DFT results

(110) Tl2Cu2SnSe4 surface (space group Fmm2), 4.0 Å thick film / DFT (LDA) / ionization energy 5.3 eV
thallium(III) oxychloride (TlOCl) (space group Pmmn), two-dimensional (2D) nanosheet, 1-layer / r2SCAN+rVV10 / ionization energy 7.8 eV
scandium sesquitelluride (Sc2Te3) (space group R-3), (11-20) surface plane, 10.6 Å thick film / HSEsol / ionization energy 6.0 eV
ZrSn4S2Se8 (space group Cm), two-dimensional (2D) nanosheet, 2L / r2SCAN-L / ionization energy 6.0 eV
(11-20) alpha-Zr2N2S surface, 7.2 Å thick film / hybrid DFT (HSE06) / ionization energy 4.8 eV
(11-20) Pb4SnSeTe4 surface (space group R-3m), 9.0 Å thick film / DFT (LDA) / ionization energy 4.9 eV
(100) GaAl2N3 surface (space group I-4m2), 9.4 Å thick film / DFT-PBEsol / ionization energy 5.7 eV
AsSe2, two-dimensional (2D) nanosheet / DFT (r2SCAN) / ionization energy 5.2 eV
Pb2SnSSe2 (space group Imm2), (100) surface, 4.2 Å film / N12 / ionization energy 4.4 eV
(11-20) NaCd4P3 surface (space group R-3m), 10.8 Å thick film / DFT (r2SCAN) / ionization energy 4.8 eV
(001) MgZnSi2O6 surface (space group C2/c), 5.0 Å thick film / N12 / ionization energy 5.8 eV
silver monochloride (AgCl) (space group P42/mnm), (100) surface plane, 14.1 Å thick film / DFT (LDA) / ionization energy 6.3 eV; vs observed: AgCl (Fm-3m): ionisation energy 6 eV (photoemission threshold)
(100) RbCaSb surface (space group P4/nmm), 13.3 Å thick film / DFT (LDA) / ionization energy 3.1 eV
(010) SrCa5O6 surface (space group C2/m), 15.4 Å thick film / DFT (r2SCAN) / ionization energy 3.8 eV
(001) rock-salt NaCl surface, 5.6 Å thick film / DFT (r2SCAN) / ionization energy 7.2 eV; vs observed: NaCl (Fm-3m): ionisation energy 9 eV
Al2SbBi, (110) slab, ≈9 Å thick, Bi → P substitution at the outermost Bi sites / HISS / ionization energy 5.4 eV